PBEsol predicts that an arsenic dopant on a tin site in CdB4Sn in Pmmm (As doping level: 25%) (remark: doubtful) has a density of states within about 0.4 eV of the Fermi level of 0.280 states/eV per atom.